DFT results

According to DD-r2SCAN, substitutional magnesium on the copper site (MgCu) in cuprite (Cu₂O) (net spin 0 μB at charge +1 and 1 μB at charge 0) (remark: it has rearranged away from the named sites; from an extrapolated curve; such barriers missed their lab check, and real ones can be far lower) has a classical capture barrier from the configuration-coordinate curves (electron capture at charge +1) of 0.78 eV.

At the PBE0-D3(BJ)//ωB97X-D3(BJ) level, the gas-phase dissociative electron attachment e⁻ + Y(NH2)(OEt)2 → Y(NH2)(OEt)⁻ + OEt (remark: not checked against measurements; a structure keeps a stray imaginary mode) shows a thermochemical threshold energy at 0 K of 3.87 eV.